Simulation summary

compound & case & functional & remark & complex binding energy for $\mathrm{F_{O}}^{•}$ + $\mathrm{V_{Hf}}$′′′′ → ($\mathrm{F_{O}}$–$\mathrm{V_{Hf}}$)′′′ (positive if bound) [eV] \\
\hline
ferroelectric orthorhombic hafnium dioxide & defect pair of a F dopant on an O site and a Hf vacancy & PBE0 & F_O–v_Hf can rearrange into a lower defect; v_Hf(-4) may not be converged; v_Hf can rearrange into a lower defect & 1.73 \\